Computed values

According to transition-state theory on optB88-vdW//r2SCAN+rVV10, the reaction [C2H5O]* + HfCl4 → Cl* + [C2H5O]HfCl3 at a full inhibitor layer of ethanol (bound by EtOH + OH* → C2H5O* + H2O; 3.4 per nm²), less one molecule per cell, on amorphous MoO3 with 4.1 OH per nm² (a model of molybdenum's native oxide) (1.46 nm² cell, gas at 10 Pa) (remark: not checked against measurements; no saddle was found; one patch of a glass that a learned potential made; the products lie above the transition state; with estimated vibrations) has a log10 of the one-way (forward) rate per site in s⁻¹ at 250 °C, with no reverse reaction of 4.1.

At the transition-state theory on HSE06-D3(BJ)//r2SCAN+rVV10 level, the reaction HfCl4 → HfCl3* + Cl* at a full inhibitor layer of 1,3-dimethylimidazol-2-ylidene (bound by IMe + H* → C5H9N2*; 0.8 per nm²) on amorphous HfO2 with 6.7 OH per nm² (1.19 nm² cell, gas at 10 Pa) (remark: not checked against measurements; from a constrained structure, not a true saddle; no saddle was found; one patch of a glass that a learned potential made; with estimated vibrations) shows a log10 of the one-way (forward) rate per site in s⁻¹ at 250 °C, with no reverse reaction of 4.1.

At the transition-state theory on optB88-vdW//r2SCAN+rVV10 level, the reaction [C4H10N]* + MoO2Cl2 → Cl* + [C4H10N]MoO2Cl* at a full inhibitor layer of butylamine (bound by BuNH2 → C4H10N* + ½ H2; 5.6 per nm²), less one molecule per cell, on TiN(100) (clean surface) (1.78 nm² cell, gas at 10 Pa) (remark: not checked against measurements; from a constrained structure, not a true saddle; no saddle was found; with estimated vibrations) shows a log10 of the one-way (forward) rate per site in s⁻¹ at 400 °C, with no reverse reaction of 4.2.

At the transition-state theory on rev-vdW-DF2//r2SCAN+rVV10 level, the reaction MoCl5 → MoCl4* + Cl* on uncovered cubic TaN(100) in a distorted form (1.54 nm² cell, gas at 10 Pa) (remark: this method missed its lab check on sticking probabilities; a structure isn't fully relaxed; from a constrained structure, not a true saddle; includes a rearrangement of the surface; its electronic state is in doubt; the ideal slab's distortion is peculiar to this cell; with estimated vibrations) shows a log10 of the one-way (forward) rate per site in s⁻¹ at 250 °C, with no reverse reaction of 4.1.